Within optB88-vdW//rev-vdW-DF2, the reaction Ru(EtCp)(dmpd)(g) + 2 (CH3)3CNH2(g) → Ru(s) + 10 C2H4(g) + 2 HCN(g) (dmpd: 2,4-dimethylpentadienyl) (remark: this method missed its lab check, putting depositions too far uphill) is found to have an electronic reaction energy of 10.06 eV, a reaction free energy with each gas at 1 bar (200 °C) of 1.98 eV, a reaction free energy with each gas at 1 bar (300 °C) of 0.49 eV and a reaction free energy with each gas at 1 bar (400 °C) of -0.98 eV.
the reaction MoO2Br2(g) + H2(g) → Mo(s) + O2(g) + 2 HBr(g) was studied in RPBE//rev-vdW-DF2 (remark: this method missed its lab check, putting depositions too far uphill), where its electronic reaction energy equals 5.60 eV, its reaction free energy with each gas at 1 bar (200 °C) equals 4.91 eV, its reaction free energy with each gas at 1 bar (300 °C) equals 4.77 eV and its reaction free energy with each gas at 1 bar (400 °C) equals 4.64 eV.
Within optB88-vdW//rev-vdW-DF2, the reaction Ir(EtCp)(cod)(g) + 81/2 H2O2(g) → Ir(s) + 15 CO2(g) + 51 H2O(g) (cod: 1,5-cyclooctadiene) (remark: this method missed its lab check, putting depositions too far uphill) is found to have an electronic reaction energy of -124.80 eV, a reaction free energy with each gas at 1 bar (200 °C) of -141.80 eV, a reaction free energy with each gas at 1 bar (300 °C) of -145.16 eV and a reaction free energy with each gas at 1 bar (400 °C) of -148.42 eV.
TiSi2(s) formation via Ti(C6H6)2(g) + 2 SiH2I2(g) → TiSi2(s) + 2 C6H6(g) + 4 HI(g) was studied in RPBE//rev-vdW-DF2 (remark: this method missed its lab check, putting depositions too far uphill), where its electronic reaction energy equals 0.44 eV, its reaction free energy with each gas at 1 bar (200 °C) equals -1.43 eV, its reaction free energy with each gas at 1 bar (300 °C) equals -1.79 eV and its reaction free energy with each gas at 1 bar (400 °C) equals -2.15 eV.
the reaction Ru(C6H6)(tmm)(g) → Ru(s) + 7 C(s) + 3 CH4(g) (tmm: trimethylenemethane) was studied in optB88-vdW//rev-vdW-DF2 (remark: this method missed its lab check, putting depositions too far uphill), where its electronic reaction energy equals -5.46 eV, its reaction free energy with each gas at 1 bar (200 °C) equals -6.66 eV, its reaction free energy with each gas at 1 bar (300 °C) equals -6.89 eV and its reaction free energy with each gas at 1 bar (400 °C) equals -7.10 eV.
Within RPBE//rev-vdW-DF2, the reaction 9 RhSi(s) + Rh(acac)3(g) → 2 Rh5Si3(s) + 3 SiO2(s) + 39/4 C(s) + 21/4 CH4(g) (acac: acetylacetonate) (remark: this method missed its lab check, putting depositions too far uphill) is found to have an electronic reaction energy of -13.93 eV, a reaction free energy with each gas at 1 bar (200 °C) of -16.34 eV, a reaction free energy with each gas at 1 bar (300 °C) of -16.77 eV and a reaction free energy with each gas at 1 bar (400 °C) of -17.17 eV.
Within rev-vdW-DF2, the reaction Pt(CH3)2(cod)(g) + SiH3N(CH3)2(g) → PtSi(s) + CH3NCH2(g) + 5 C2H2(g) + 6 H2(g) (cod: 1,5-cyclooctadiene) (remark: this method missed its lab check, putting depositions too far uphill) is found to have an electronic reaction energy of 12.58 eV, a reaction free energy with each gas at 1 bar (200 °C) of 4.19 eV, a reaction free energy with each gas at 1 bar (300 °C) of 2.75 eV and a reaction free energy with each gas at 1 bar (400 °C) of 1.29 eV.
NiSi2(s) formation via Ni(PF3)4(g) + 2 SiH4(g) → NiSi2(s) + 4 PF3(g) + 4 H2(g) was studied in RPBE//rev-vdW-DF2 (remark: this method missed its lab check, putting depositions too far uphill), where its electronic reaction energy equals 0.50 eV, its reaction free energy with each gas at 1 bar (200 °C) equals -3.05 eV, its reaction free energy with each gas at 1 bar (300 °C) equals -3.71 eV and its reaction free energy with each gas at 1 bar (400 °C) equals -4.37 eV.
the reaction Cu(hfac)(vtms)(g) + 3/2 [AlI3]2(g) + 7/2 H2(g) → CuAl2(s) + Al(hfac)I2(g) + vtms(g) + 7 HI(g) (hfac: hexafluoroacetylacetonate, vtms: vinyltrimethylsilane, SiC5H12) was studied in optB88-vdW//rev-vdW-DF2 (remark: this method missed its lab check, putting depositions too far uphill), where its electronic reaction energy equals 6.02 eV, its reaction free energy with each gas at 1 bar (200 °C) equals 3.53 eV, its reaction free energy with each gas at 1 bar (300 °C) equals 3.07 eV and its reaction free energy with each gas at 1 bar (400 °C) equals 2.62 eV.
the reaction 15/4 Mo3Si(s) + Si3H8(g) → 9/4 Mo5Si3(s) + 4 H2(g) was studied in rev-vdW-DF2 (remark: not checked against measurements), where its electronic reaction energy equals -2.97 eV, its reaction free energy with each gas at 1 bar (200 °C) equals -4.46 eV, its reaction free energy with each gas at 1 bar (300 °C) equals -4.73 eV and its reaction free energy with each gas at 1 bar (400 °C) equals -5.01 eV.
Within RPBE//rev-vdW-DF2, the reaction RuF5(g) + 7 [Al(CH3)2Cl]2(g) → RuAl2(s) + 5 Al(CH3)2F(g) + 7 Al(CH3)Cl2(g) + 11 CH3(g) (remark: this method missed its lab check, putting depositions too far uphill) is found to have an electronic reaction energy of 13.15 eV, a reaction free energy with each gas at 1 bar (200 °C) of 0.47 eV, a reaction free energy with each gas at 1 bar (300 °C) of -1.86 eV and a reaction free energy with each gas at 1 bar (400 °C) of -4.17 eV.
Within r²SCAN+rVV10//rev-vdW-DF2, the reaction CoH(PF3)4(g) + SiH3N(CH3)2(g) → CoSi(s) + 4 PF3(g) + CH3NCH2(g) + 5/2 H2(g) (remark: this method missed its lab check, putting depositions too far uphill) is found to have an electronic reaction energy of 3.28 eV, a reaction free energy with each gas at 1 bar (200 °C) of -0.98 eV, a reaction free energy with each gas at 1 bar (300 °C) of -1.76 eV and a reaction free energy with each gas at 1 bar (400 °C) of -2.53 eV.
the reaction Ni(acac)2(g) + SiH3CH3(g) → NiSi(s) + 1/2 CH2CCHCCH(g) + 3/2 CH3CCH(g) + 4 CO(g) + 6 H2(g) (acac: acetylacetonate) was studied in RPBE//rev-vdW-DF2 (remark: this method missed its lab check, putting depositions too far uphill), where its electronic reaction energy equals 9.04 eV, its reaction free energy with each gas at 1 bar (200 °C) equals 0.78 eV, its reaction free energy with each gas at 1 bar (300 °C) equals -0.65 eV and its reaction free energy with each gas at 1 bar (400 °C) equals -2.08 eV.
the reaction WCl6(g) + 5/3 Si3H8(g) → WSi2(s) + 3 SiCl2(g) + 20/3 H2(g) was studied in rev-vdW-DF2 (remark: this method missed its lab check, putting depositions too far uphill), where its electronic reaction energy equals -0.94 eV, its reaction free energy with each gas at 1 bar (200 °C) equals -5.38 eV, its reaction free energy with each gas at 1 bar (300 °C) equals -6.21 eV and its reaction free energy with each gas at 1 bar (400 °C) equals -7.04 eV.
Within r²SCAN+rVV10//rev-vdW-DF2, the reaction Ir(C2H4)2Cp(g) + 2 Al(C2H5)3(g) → IrAl(s) + Al(C2H5)2Cp(g) + 5 C2H4(g) + C2H6(g) + H2(g) (remark: this method missed its lab check, putting depositions too far uphill) is found to have an electronic reaction energy of -0.19 eV, a reaction free energy with each gas at 1 bar (200 °C) of -3.78 eV, a reaction free energy with each gas at 1 bar (300 °C) of -4.45 eV and a reaction free energy with each gas at 1 bar (400 °C) of -5.10 eV.
the reaction 3 [Al(N(CH3)2)3]2(g) + Ru(tmm)(CO)3(g) → RuAl6(s) + 53/6 HN(CH3)2(g) + 55/6 CH3NCH2(g) + 4/3 CH3CCH(g) + 3 CO(g) + 1/2 H2(g) (tmm: trimethylenemethane) was studied in r²SCAN+rVV10//rev-vdW-DF2 (remark: this method missed its lab check, putting depositions too far uphill), where its electronic reaction energy equals 25.04 eV, its reaction free energy with each gas at 1 bar (200 °C) equals 8.52 eV, its reaction free energy with each gas at 1 bar (300 °C) equals 5.38 eV and its reaction free energy with each gas at 1 bar (400 °C) equals 2.26 eV.
the net ALD reaction NbCl5(g) + 13/2 SiH2I2(g) → NbSi2(s) + 13/2 H2(g) + 13/4 SiI4(g) + 5/4 SiCl4(g) was studied in r²SCAN+rVV10//rev-vdW-DF2 (remark: this method missed its lab check, putting depositions too far uphill), where its electronic reaction energy equals -2.29 eV, its reaction free energy with each gas at 1 bar (200 °C) equals -3.48 eV, its reaction free energy with each gas at 1 bar (300 °C) equals -3.69 eV and its reaction free energy with each gas at 1 bar (400 °C) equals -3.91 eV.
Within r²SCAN+rVV10//rev-vdW-DF2, the reaction 3 Mo(N(CH3)2)4(g) + 1/2 Si2Cl6(g) → Mo3Si(s) + 12 CH3NCH2(g) + 9/2 H2(g) + 3 HCl(g) (remark: this method missed its lab check, putting depositions too far uphill) is found to have an electronic reaction energy of 12.08 eV, a reaction free energy with each gas at 1 bar (200 °C) of -1.17 eV, a reaction free energy with each gas at 1 bar (300 °C) of -3.51 eV and a reaction free energy with each gas at 1 bar (400 °C) of -5.86 eV.
the reaction 2 Ru(chd)(CO)3(g) + 3 SiH4(g) → Ru2Si3(s) + 2 C6H6(g) + 6 CO(g) + 8 H2(g) (chd: 1,3-cyclohexadiene) was studied in r²SCAN+rVV10//rev-vdW-DF2 (remark: this method missed its lab check, putting depositions too far uphill), where its electronic reaction energy equals 2.11 eV, its reaction free energy with each gas at 1 bar (200 °C) equals -5.51 eV, its reaction free energy with each gas at 1 bar (300 °C) equals -6.89 eV and its reaction free energy with each gas at 1 bar (400 °C) equals -8.28 eV.
Within RPBE//rev-vdW-DF2, the decomposition of Pt(PF3)4(g) into Pt(s) and 4 PF3(g) (remark: this method missed its lab check, putting depositions too far uphill) is found to have an electronic reaction energy of 1.50 eV, a reaction free energy with each gas at 1 bar (200 °C) of -1.04 eV, a reaction free energy with each gas at 1 bar (300 °C) of -1.52 eV and a reaction free energy with each gas at 1 bar (400 °C) of -1.98 eV.
Within r²SCAN+rVV10//rev-vdW-DF2, the reaction 7/4 NiSi2(s) + SiH3N(CH3)2(g) → 1/4 Si3N4(s) + 7/4 NiSi(s) + 2 SiC(s) + 9/2 H2(g) (remark: not checked against measurements) is found to have an electronic reaction energy of -2.15 eV, a reaction free energy with each gas at 1 bar (200 °C) of -4.36 eV, a reaction free energy with each gas at 1 bar (300 °C) of -4.67 eV and a reaction free energy with each gas at 1 bar (400 °C) of -5.00 eV.
Within optB88-vdW//rev-vdW-DF2, the reaction Rh(hfac)(CO)2(g) + 4 O3(g) + 1/2 H2(g) → Rh(s) + CF3CHO(g) + CF2O(g) + 2 CO2(g) + 2 CO(g) + 4 O2(g) + HF(g) (hfac: hexafluoroacetylacetonate) (remark: this method missed its lab check, putting depositions too far uphill) is found to have an electronic reaction energy of -12.21 eV, a reaction free energy with each gas at 1 bar (200 °C) of -16.38 eV, a reaction free energy with each gas at 1 bar (300 °C) of -17.23 eV and a reaction free energy with each gas at 1 bar (400 °C) of -18.07 eV.
the reaction Ta((CH3)3CN)(N(CH3)2)3(g) + 2 SiCl4(g) + 1/2 H2(g) → TaSi2(s) + CH3C(CH2)CH3(g) + 2 CH3NCH2(g) + 2 HCN(g) + 8 HCl(g) was studied in rev-vdW-DF2 (remark: this method missed its lab check, putting depositions too far uphill), where its electronic reaction energy equals 12.69 eV, its reaction free energy with each gas at 1 bar (200 °C) equals 4.84 eV, its reaction free energy with each gas at 1 bar (300 °C) equals 3.43 eV and its reaction free energy with each gas at 1 bar (400 °C) equals 2.01 eV.
the reaction Al(CH3CH(CH2)CH3)3(g) + 1/2 [NiCl2]2(g) → Ni(s) + Al(CH3CH(CH2)CH3)Cl2(g) + 2 CH3C(CH2)CH3(g) + H2(g) was studied in RPBE//rev-vdW-DF2 (remark: this method missed its lab check, putting depositions too far uphill), where its electronic reaction energy equals -1.87 eV, its reaction free energy with each gas at 1 bar (200 °C) equals -3.82 eV, its reaction free energy with each gas at 1 bar (300 °C) equals -4.17 eV and its reaction free energy with each gas at 1 bar (400 °C) equals -4.52 eV.
the reaction 6 Al(N(CH3)2)3(g) + 1/2 [ScCl3]2(g) → Al3Sc(s) + 3 AlCl(g) + 18 CH3NCH2(g) + 9 H2(g) was studied in rev-vdW-DF2 (remark: this method missed its lab check, putting depositions too far uphill), where its electronic reaction energy equals 30.65 eV, its reaction free energy with each gas at 1 bar (200 °C) equals 10.49 eV, its reaction free energy with each gas at 1 bar (300 °C) equals 6.97 eV and its reaction free energy with each gas at 1 bar (400 °C) equals 3.45 eV.
Within optB88-vdW//rev-vdW-DF2, the reaction Ru(tmm)(CO)3(g) + SiH3N(CH3)2(g) → RuSi(s) + CH3NCH2(g) + 4/3 CH3CCH(g) + 3 CO(g) + 7/3 H2(g) (tmm: trimethylenemethane) (remark: this method missed its lab check, putting depositions too far uphill) is found to have an electronic reaction energy of 4.64 eV, a reaction free energy with each gas at 1 bar (200 °C) of 0.24 eV, a reaction free energy with each gas at 1 bar (300 °C) of -0.56 eV and a reaction free energy with each gas at 1 bar (400 °C) of -1.35 eV.
the reaction 2 Ni(CH2CHCH2)Cp(g) + SiHCl3(g) + 3/5 H2(g) → Ni2Si(s) + 16/5 CpH(g) + 3 HCl(g) was studied in optB88-vdW//rev-vdW-DF2 (remark: this method missed its lab check, putting depositions too far uphill), where its electronic reaction energy equals 0.42 eV, its reaction free energy with each gas at 1 bar (200 °C) equals -1.42 eV, its reaction free energy with each gas at 1 bar (300 °C) equals -1.78 eV and its reaction free energy with each gas at 1 bar (400 °C) equals -2.12 eV.
the reaction IrH(PF3)4(g) + 1/3 Si3H8(g) → IrSi(s) + 4 PF3(g) + 11/6 H2(g) was studied in RPBE//rev-vdW-DF2 (remark: this method missed its lab check, putting depositions too far uphill), where its electronic reaction energy equals 0.33 eV, its reaction free energy with each gas at 1 bar (200 °C) equals -3.06 eV, its reaction free energy with each gas at 1 bar (300 °C) equals -3.69 eV and its reaction free energy with each gas at 1 bar (400 °C) equals -4.32 eV.
the reaction CoCp2(g) + 5 H2(g) → Co(s) + 2 CH3CHCH2(g) + 2 C2H4(g) was studied in RPBE//rev-vdW-DF2 (remark: this method missed its lab check, putting depositions too far uphill), where its electronic reaction energy equals -2.65 eV, its reaction free energy with each gas at 1 bar (200 °C) equals -1.31 eV, its reaction free energy with each gas at 1 bar (300 °C) equals -1.20 eV and its reaction free energy with each gas at 1 bar (400 °C) equals -1.07 eV.
Within r²SCAN+rVV10//rev-vdW-DF2, the reaction RhCp(CO)2(g) + 2 Al(C2H5)3(g) → RhAl(s) + AlCp(g) + 6 C2H4(g) + 2 CO(g) + 3 H2(g) (remark: this method missed its lab check, putting depositions too far uphill) is found to have an electronic reaction energy of 6.07 eV, a reaction free energy with each gas at 1 bar (200 °C) of -0.47 eV, a reaction free energy with each gas at 1 bar (300 °C) of -1.63 eV and a reaction free energy with each gas at 1 bar (400 °C) of -2.77 eV.
the reaction 1/2 NiSi(s) + SiH2Cl2(g) → 1/2 NiSi2(s) + 1/2 SiCl4(g) + H2(g) was studied in r²SCAN+rVV10//rev-vdW-DF2 (remark: not checked against measurements), where its electronic reaction energy equals -0.14 eV, its reaction free energy with each gas at 1 bar (200 °C) equals -0.33 eV, its reaction free energy with each gas at 1 bar (300 °C) equals -0.36 eV and its reaction free energy with each gas at 1 bar (400 °C) equals -0.39 eV.
Within optB88-vdW//rev-vdW-DF2, the reaction Al(CH3)3(g) → 1/4 Al4C3(s) + 9/4 CH4(g) (remark: this method missed its lab check, putting depositions too far uphill) is found to have an electronic reaction energy of -1.54 eV, a reaction free energy with each gas at 1 bar (200 °C) of -1.87 eV, a reaction free energy with each gas at 1 bar (300 °C) of -1.94 eV and a reaction free energy with each gas at 1 bar (400 °C) of -2.01 eV.